* Ag2AsO6V [P-1, No. 2]: r2SCAN meta-GGA electronic dielectric constant 4.76, ionic dielectric constant 12.0, RI 2.18, birefringence 0.176, normal-incidence reflectance below the band gap 0.138, electronic polarizability αe 17.3 Å³ per formula unit